First-principles data

Formula  Symmetry  System  Theory  Result
Mg2RuCl6  C2/m  interstitial H  the study of a defect (r2SCAN+rVV10, against HSE06's band edges)  defect's formation energy in mid-gap, under the growth that favours it 1.93 eV
ordered K0.5Na0.5GaO2  I-4, No. 82  gallium-site magnesium  the study of a defect (r2SCAN, against HSE06's band edges, with one trapped carrier's self-interaction removed)  defect's formation energy in mid-gap, under the growth that favours it 0.66 eV
SiSe2  Ibam  Al on Si's site  the study of a defect (r2SCAN+rVV10, against HSE06's band edges)  defect's formation energy in mid-gap, under the growth that favours it 0.15 eV
As4S6 (diarsenic trisulfide)  Fd-3m, No. 227  sulfur-site phosphorus  the study of a defect (r2SCAN+rVV10, against HSE06's band edges)  defect's formation energy in mid-gap, under the growth that favours it 2.33 eV
BeB2O4  I-42d, No. 122  sodium interstitial defect  the study of a defect (r2SCAN, against HSE06's band edges)  defect's formation energy in mid-gap, under the growth that favours it 8.62 eV; mid-gap cost of interstitial Na from its element 6.59 eV
BC18O2F15  P-1, No. 2  oxygen-site nitrogen  the study of a defect (r2SCAN+rVV10, against HSE06's band edges)  defect's formation energy in mid-gap, under the growth that favours it 2.26 eV
CdSiN2  Pna21, No. 33  silver interstitial defect  the study of a defect (r2SCAN, against HSE06's band edges)  defect's formation energy in mid-gap, under the growth that favours it 5.30 eV; mid-gap cost of interstitial Ag from its element 5.11 eV
Cu2ZnSiTe4  I-4  interstitial H  the study of a defect (r2SCAN+rVV10, against HSE06's band edges)  defect's formation energy in mid-gap, under the growth that favours it 1.52 eV
Rb3In4I7  R3  interstitial H  the study of a defect (r2SCAN, against HSE06's band edges)  defect's formation energy in mid-gap, under the growth that favours it 1.48 eV; formation energy of interstitial H⁺ at the valence-band top 0.57 eV
B-tantalum(V) oxide  C2/c, No. 15  fluorine interstitial defect  the study of a defect (r2SCAN, against HSE06's band edges)  defect's formation energy in mid-gap, under the growth that favours it 2.70 eV; mid-gap cost of interstitial F from its element -0.18 eV
MgIn2Se4 (magnesium indium selenide)  I-4, No. 82  indium-site cadmium  the study of a defect (r2SCAN+rVV10, against HSE06's band edges, with one trapped carrier's self-interaction removed)  defect's formation energy in mid-gap, under the growth that favours it 0.78 eV
ScZrNbSi3O12  I41md  interstitial H  the study of a defect (r2SCAN, against HSE06's band edges, with one trapped carrier's self-interaction removed)  defect's formation energy in mid-gap, under the growth that favours it 0.02 eV
LiAgCdAl2S5  C222  Pd on Ag's site  the study of a defect (r2SCAN+rVV10, against HSE06's band edges)  defect's formation energy in mid-gap, under the growth that favours it 1.01 eV
Zn2Al2Se5  C2, No. 5  selenium-site arsenic  the study of a defect (r2SCAN, against HSE06's band edges)  defect's formation energy in mid-gap, under the growth that favours it 1.06 eV
CuHgZnAlTe4  I-4, No. 82  hydrogen interstitial defect  the study of a defect (r2SCAN+rVV10, against HSE06's band edges)  defect's formation energy in mid-gap, under the growth that favours it 1.86 eV
Ca2As7I  P213  interstitial H  the study of a defect (r2SCAN, against HSE06's band edges)  defect's formation energy in mid-gap, under the growth that favours it 1.50 eV; formation energy of interstitial H⁺ at the valence-band top 0.54 eV